- clean ruthenium (0001) surface, reaction TaCl5 → TaCl4* + Cl* (dissociative adsorption), A = 1.01 nm² per surface cell: r²SCAN+rVV10 Bader charge on the reacting Ru atom in the transition state -0.15 e, Bader charge on the reacting Ta atom in the transition state 2.01 e, Bader charge on the reacting Cl atom in the transition state -0.48 e
- TiN(111), with a full layer of O in the places of the next N, and H on one O in three, carrying the product of O-H* + RuO4 → O* and (RuO4·H)*, reaction RuO3(OH)* + H2 → RuHO2(OH)2*, A = 0.93 nm² per cell: r²SCAN+rVV10 (remark: the reference surface relaxed to a lower form) Bader charge on the reacting Ru atom in the transition state 1.41 e, Bader charge on the reacting O atom in the transition state -1.04 e
- Pt(111) (clean surface), reaction Ru(tmm)(CO)3 → Ru(tmm)(CO)2* + CO* (Ru(tmm)(CO)3 = tricarbonyl(trimethylenemethane)ruthenium), A = 1.07 nm² per cell: r²SCAN+rVV10 (remark: its electronic state is in doubt) Bader charge on the reacting Ru atom in the transition state 0.70 e, Bader charge on the reacting C atom in the transition state 1.04 e
- RuAl (110) surface, no adsorbates, etch step HF(g) → F (on 1 Al) + H (on 1 Al and 2 Ru) (HF breaking its H-F bond), surface area of 1.00 nm² per cell: r²SCAN+rVV10 (remark: r2SCAN+rVV10's magnetism here may be an artefact) Bader charge on the reacting Ru atom in the transition state -1.78 e, Bader charge on the reacting Al atom in the transition state 1.97 e, Bader charge on the reacting F atom in the transition state -0.79 e, Bader charge on the reacting H atom in the transition state 0.43 e
- amorphous SiO2 surface bearing 4.1 OH groups per nm², reaction O-H* + RuO4 → O-RuO3(OH)* at a full inhibitor layer of butanoic acid (bound by nPrCOOH + OH* → C4H7O2* + H2O; 3.4 per nm²), less one molecule per cell,, A = 1.45 nm² per cell: r²SCAN+rVV10 (remark: one patch of a glass that a learned potential made; the slab has a lower form) Bader charge on the reacting Ru atom in the transition state 2.47 e
- amorphous Si3N4 with 4.3 NH2 and 4.3 NH per nm², carrying the product of N-H* + Ru(C6H6)(chd) → N-Ru(C6H6)(chd·H)*, reaction Ru(C6H6)(chd·H)* + H2 → Ru(chd·H)(H2)* + C6H6 (with the co-reactant's H-H bond parted), A = 1.16 nm² per cell: r²SCAN+rVV10 (remark: one patch of a glass that a learned potential made; the precursor's own reaction is doubtful; the slab has a lower form) Bader charge on the reacting Ru atom in the transition state 0.84 e
- disordered RuO2 layer on Ru(0001), with 3.8 OH per nm² (a model of ruthenium's native oxide), reaction MoCl5 → MoCl4* + Cl* at a full inhibitor layer of (dimethylamino)trimethylsilane (bound by SiMe3(NMe2) + H* → SiC3H9* + C2H7N; 2.5 per nm²), less one molecule per cell,, A = 1.57 nm² per cell: r²SCAN+rVV10 (remark: one patch of a glass that a learned potential made) Bader charge on the reacting Ru atom in the transition state 1.53 e, Bader charge on the reacting Mo atom in the transition state 2.26 e, Bader charge on the reacting Cl atom in the transition state -0.45 e
- bare Cu(111), reaction RuO4 → RuO3* + O* at a full inhibitor layer of pivalic acid (bound by tBuCOOH → C5H9O2* + ½ H2; 3.4 per nm²), less one molecule per cell,, 1.48 nm² cell: r²SCAN+rVV10 (remark: the inhibitors move aside, over an unknown barrier) Bader charge on the reacting Ru atom in the transition state 1.50 e, Bader charge on the reacting O atom in the transition state -1.02 e